| formula | space group | case | theory | remark | result |
|---|---|---|---|---|---|
| wurtzite BeO | P63mc | Ru on Be's site, with the pure elements as reservoirs | rev-vdW-DF2 with HSE06 band edges | not converged with the cell's size; not checked against measurements | formation energy with the Fermi level at midgap 9.97 eV; equilibrium charge state for a mid-gap Fermi level 0.00 e |
| C-type Sc2O3 | - | B atom occupying a Sc lattice site (B(Sc)), on the 24d site with 6 O neighbours at a mean 2.12 Å, with the pure elements as reservoirs | HSE | a hybrid suits this metal reservoir poorly; not checked against measurements | formation energy with the Fermi level at midgap 5.14 eV; equilibrium charge state for a mid-gap Fermi level 0.00 e; formation energy in the +4 charge state with the Fermi level at the valence band maximum 1.26 eV; formation energy in the +2 charge state with the Fermi level at the valence band maximum 2.80 eV; formation energy in the 0 charge state with the Fermi level at the valence band maximum 5.14 eV; formation energy in the -2 charge state with the Fermi level at the valence band maximum 15.38 eV |
| sinoite (Si2ON2) | - | Se atom occupying an O lattice site (Se(O)), with the pure elements as reservoirs | rev-vdW-DF2 with HSE06 band edges | not converged with the cell's size; not checked against measurements | formation energy with the Fermi level at midgap 4.87 eV; equilibrium charge state for a mid-gap Fermi level 0.00 e |
| cubic BAs | - | Mo atom occupying a B lattice site (Mo(B)), with the pure elements as reservoirs | HSE | a hybrid suits this metal reservoir poorly; not checked against measurements | formation energy with the Fermi level at midgap 4.43 eV; equilibrium charge state for a mid-gap Fermi level 0.00 e; formation energy in the +1 charge state with the Fermi level at the valence band maximum 3.83 eV; formation energy in the 0 charge state with the Fermi level at the valence band maximum 4.43 eV; formation energy in the -1 charge state with the Fermi level at the valence band maximum 5.72 eV |
| C | Fd-3m | interstitial Si, with the pure elements as reservoirs | rev-vdW-DF2 with HSE06 band edges | a lower state may be missing; not converged with the cell's size; not checked against measurements | formation energy with the Fermi level at midgap 16.17 eV; equilibrium charge state for a mid-gap Fermi level 0.00 e |
| cristobalite-like GeSe2 | I-42d | Mo atom occupying a Ge lattice site (Mo(Ge)), in the growth that favours it most, with chemical potentials relative to the elements of -1.42 eV for Mo and -0.06 eV for Ge | r2SCAN+rVV10 with HSE06 band edges | not checked against measurements | formation energy with the Fermi level at midgap 2.13 eV |
| Al7BN8 | Cm | Be on B's site, an ordered alloy, with the pure elements as reservoirs | r2SCAN with HSE06 band edges | not checked against measurements | formation energy with the Fermi level at midgap -1.04 eV; equilibrium charge state for a mid-gap Fermi level -1 e |
| ZnInGaO4 (zinc indium gallium oxide) | R3m | Zr atom occupying an In lattice site (Zr(In)), with the pure elements as reservoirs | rev-vdW-DF2 with HSE06 band edges | not checked against measurements | formation energy with the Fermi level at midgap -5.80 eV; equilibrium charge state for a mid-gap Fermi level 1 e |
| diamond-cubic Ge | - | Se on a lattice site (Se(Ge)), with the pure elements as reservoirs | rev-vdW-DF2 with HSE06 band edges | an unsure finite-size correction; not checked against measurements | formation energy with the Fermi level at midgap 1.26 eV; equilibrium charge state for a mid-gap Fermi level 1 e |
| HfZrO4 (hafnium zirconium oxide) | Cmmm | N atom occupying an O lattice site (N(O)), on the 4g site with 1 Hf + 2 Zr neighbours at a mean 2.10 Å, with the pure elements as reservoirs | r2SCAN with HSE06 band edges | not checked against measurements | formation energy with the Fermi level at midgap 4.62 eV; equilibrium charge state for a mid-gap Fermi level -1 e |
| ZB InAs | - | Mn atom occupying an In lattice site (Mn(In)), with the pure elements as reservoirs | r2SCAN+rVV10 with HSE06 band edges | not checked against measurements | formation energy with the Fermi level at midgap 0.70 eV; equilibrium charge state for a mid-gap Fermi level -1 e |
| As2Se3 | C2/m | Zr atom occupying an As lattice site (Zr(As)), on the 4i site with 6 Se neighbours at a mean 2.68 Å, with the pure elements as reservoirs | rev-vdW-DF2 with HSE06 band edges | not checked against measurements | formation energy with the Fermi level at midgap -3.36 eV; equilibrium charge state for a mid-gap Fermi level 1 e |
| 3R-MoS2 | R3m | O on S's site, on the 3a site with 3 Mo neighbours at a mean 2.40 Å, with the pure elements as reservoirs | HSE | not checked against measurements | formation energy with the Fermi level at midgap -0.92 eV; equilibrium charge state for a mid-gap Fermi level 0.00 e; formation energy in the 0 charge state with the Fermi level at the valence band maximum -0.92 eV |
| monoclinic ZrO2 | - | H interstitial (H(i)), with the pure elements as reservoirs | r2SCAN with HSE06 band edges | a lower state may be missing; not checked against measurements | formation energy with the Fermi level at midgap -0.05 eV; equilibrium charge state for a mid-gap Fermi level 1 e |
| alpha-AlF3 | R-3c | Cl interstitial (Cl(i)), with the pure elements as reservoirs | HSE | a lower state may be missing; the guest may have taken a host atom's site; not checked against measurements | formation energy with the Fermi level at midgap 4.96 eV; equilibrium charge state for a mid-gap Fermi level -1 e; formation energy in the +3 charge state with the Fermi level at the valence band maximum -1.07 eV; formation energy in the -1 charge state with the Fermi level at the valence band maximum 10.22 eV |
| BN | F-43m | As on N's site, with the pure elements as reservoirs | HSE | not checked against measurements | formation energy with the Fermi level at midgap 9.68 eV; equilibrium charge state for a mid-gap Fermi level 0.00 e; formation energy in the +2 charge state with the Fermi level at the valence band maximum 8.85 eV; formation energy in the +1 charge state with the Fermi level at the valence band maximum 8.91 eV; formation energy in the 0 charge state with the Fermi level at the valence band maximum 9.68 eV |
| 2H-WSe2 | - | Fe atom occupying a W lattice site (Fe(W)), with the pure elements as reservoirs | HSE | a hybrid suits this metal reservoir poorly; not checked against measurements | formation energy with the Fermi level at midgap 2.66 eV; equilibrium charge state for a mid-gap Fermi level -1 e; formation energy in the 0 charge state with the Fermi level at the valence band maximum 2.77 eV; formation energy in the -1 charge state with the Fermi level at the valence band maximum 3.42 eV; formation energy in the -2 charge state with the Fermi level at the valence band maximum 4.59 eV |
| α-Al2O3 | R-3c | interstitial Li, with the pure elements as reservoirs | r2SCAN with HSE06 band edges | a lower state may be missing; not checked against measurements | formation energy with the Fermi level at midgap 0.05 eV; equilibrium charge state for a mid-gap Fermi level 1 e |
| HfO2 (hafnium oxide) | Pca21 | Al interstitial (Al(i)), with the pure elements as reservoirs | HSE | a lower state may be missing; not checked against measurements | formation energy with the Fermi level at midgap 0.52 eV; equilibrium charge state for a mid-gap Fermi level 3 e; formation energy in the +3 charge state with the Fermi level at the valence band maximum -8.59 eV; formation energy in the +1 charge state with the Fermi level at the valence band maximum 0.57 eV; formation energy in the -1 charge state with the Fermi level at the valence band maximum 10.69 eV |
| ferroelectric LiNbO3 | R3c | Cr interstitial (Cr(i)), with the pure elements as reservoirs | rev-vdW-DF2 with HSE06 band edges | a lower state may be missing; the guest may have taken a host atom's site; not checked against measurements | formation energy with the Fermi level at midgap -2.79 eV; equilibrium charge state for a mid-gap Fermi level 3 e |
| GaAl7N8 (gallium aluminum nitride) | Cm | Sn atom occupying an Al lattice site (Sn(Al)), an ordered alloy, on the 4b site with 4 N neighbours at a mean 1.89 Å, with the pure elements as reservoirs | HSE | not checked against measurements | formation energy with the Fermi level at midgap 4.14 eV; equilibrium charge state for a mid-gap Fermi level 1 e; formation energy in the +1 charge state with the Fermi level at the valence band maximum 1.52 eV; formation energy in the -1 charge state with the Fermi level at the valence band maximum 10.37 eV |
| cubic Y2O3 | - | La atom occupying an Y lattice site (La(Y)), on the 8a site with 6 O neighbours at a mean 2.28 Å, with the pure elements as reservoirs | rev-vdW-DF2 with HSE06 band edges | not checked against measurements | formation energy with the Fermi level at midgap 0.75 eV; equilibrium charge state for a mid-gap Fermi level 0.00 e |
| LiNbO3-type LiTaO3 | - | Na atom occupying a Li lattice site (Na(Li)), with the pure elements as reservoirs | rev-vdW-DF2 with HSE06 band edges | not checked against measurements | formation energy with the Fermi level at midgap 0.91 eV; equilibrium charge state for a mid-gap Fermi level 0.00 e |
| rutile TiO2 | P42/mnm | Ca atom occupying a Ti lattice site (Ca(Ti)), with the pure elements as reservoirs | r2SCAN with HSE06 band edges | not checked against measurements | formation energy with the Fermi level at midgap 3.40 eV; equilibrium charge state for a mid-gap Fermi level -2 e |